LaMg$_{6}$Cu$_{6}$ (Immm)
functional: r2SCAN meta-GGA
density of electronic states at ε$_{F}$: 0.48 per eV per atom

PbAlTeO6 (P-31c)
functional: r2SCAN meta-GGA
density of electronic states at ε$_{F}$: 0.24 per eV per atom

Y$_{3}$Pd$_{2}$Ge$_{4}$ (C2/m)
functional: r2SCAN meta-GGA
density of electronic states at ε$_{F}$: 0.44 per eV per atom

Cu$_{3}$SnS$_{4}$ (P$\bar{4}$3m)
functional: r2SCAN meta-GGA
density of electronic states at ε$_{F}$: 0.50 per eV per atom